Simulation summary

We ran DFT-PBEsol on the (110) surface of YPd2Ga (space group Pnma) (7.6 Å film) and found that its density of states within about 0.2 eV of the Fermi level is 0.532 states/eV per atom. We ran r2SCAN+SOC on a (110)-oriented surface of HfZr3CN3 (space group P4mm) (11.4 Å thin film) (remark: doubtful) and found that its density of states within about 0.2 eV of the Fermi level is 0.342 states/eV per atom. We ran DFT-PBEsol on the (001) surface of ZrTa5Mo6 (space group Immm) (6.8 Å film) and found that its density of states within about 0.2 eV of the Fermi level is 1.078 states/eV per atom. When a (100)-oriented surface of BaCaLa (space group P4/nmm) (9.8 Å thin film) is calculated with DFT (LDA), the density of states within about 0.2 eV of the Fermi level is 1.736 states/eV per atom.